Computed values

orthorhombic LiBiCr₄O₈ (Imm2) by PW91 => net moment 0.00 μB/atom
orthorhombic ordered Ge₀.₈₇₅Sn₀.₁₂₅ (Amm2) by DFT-PBEsol => volume 24.3 Å³/atom